DFT results

Q: What does r2SCAN+rVV10 give for the reaction Hf* + Cl* + CH3OH(g) → Hf(OCH3)* + HCl(g) at a top Hf atom (originally bonded to 4 O and 3 Cl) on Cl-terminated (-111) surface of monoclinic HfO2 with 9.2 Cl atoms per nm² (1.31 nm² slab cell) (remark: not checked against measurements; includes the strain of a crowded layer; may include a rearrangement of the surface)?
A: The reaction energy of the ligand's uptake is -0.58 eV.

Q: What does r2SCAN+rVV10 give for the reaction Al(hfac)2* + Hhfac(g) → Al(hfac)3* + H* (on O) at a top Al atom (originally bonded to 3 O) on bare alpha-Al2O3(0001) (1.37 nm² slab cell) (remark: not checked against measurements; a state may be metastable; crowded by its periodic images)?
A: The reaction energy of the ligand's uptake is -2.53 eV.

Q: What does ωB97M-V//r2SCAN+rVV10 give for the reaction Zr(CH3)3* + F* + CH4(g) → Zr(CH3)4* + HF(g) at the added Zr atom (originally bonded to 6 F) on β-ZrF4(100) with one additional formula unit of ZrF4 (1.54 nm² slab cell) (remark: not checked against measurements)?
A: The reaction energy of the ligand's uptake is 2.88 eV.

Q: What does rev-vdW-DF2//r2SCAN+rVV10 give for the reaction Al(hfac)* + F* + Hhfac(g) → Al(hfac)2* + HF(g) at a top Al atom (originally bonded to 5 F) on (11-20) facet of α-AlF3 (1.39 nm² slab cell) (remark: not checked against measurements; a state may be metastable)?
A: The reaction energy of the ligand's uptake is -0.31 eV.